First-principles data

crystal, space group, case, functional, remark, Cd 3d core-level shift (CLS) referenced to the ideal bulk crystal [eV], initial-state contribution to the Cd 3d core-level shift relative to the perfect crystal [eV], final-state contribution to the Cd 3d core-level shift relative to the perfect crystal [eV]
zinc-blende CdTe, F-43m, "Cu on Cd's site, charge -1, atom: Cd with 4 Te at 2.82 to 2.86 Å, 4.5 Å from the defect", r2SCAN ΔSCF, "such values missed their lab check, which had only other elements", -0.32, -0.30, -0.02